Sr2AgO2Cl [#166], (10-17) face / r2SCAN+rVV10 / surface energy 0.73 J m-2
LaOs2B2 [#70] / r2SCAN+rVV10 / bulk modulus (K) 202 GPa / modulus of elasticity in shear 67 GPa / E 180 GPa